Computed values

## bare Ru(0001) surface, trichloro(propyl)silane adsorbed, 1.01 nm² surface unit cell, gas-phase pressure of 10 Pa
transition-state theory on optB88-vdW//r2SCAN+rVV10 results
remark: not checked against measurements
log10(equilibrium coverage) of the molecularly adsorbed species at 250 °C, as a fraction of sites and with reactions neglected: -5.3

## amorphous SiO₂ with 4.1 OH per nm², carrying the product of O-H* + MoO₂Br₂ → O-MoO₂Br* + HBr, H2 adsorbed, 1.45 nm² surface unit cell, gas-phase pressure of 10 Pa
transition-state theory on optB88-vdW//r2SCAN+rVV10 results
remark: not checked against measurements; one patch of a glass that a learned potential made; the slab has a lower form
log10(equilibrium coverage) of the molecularly adsorbed species at 250 °C, as a fraction of sites and with reactions neglected: -7.1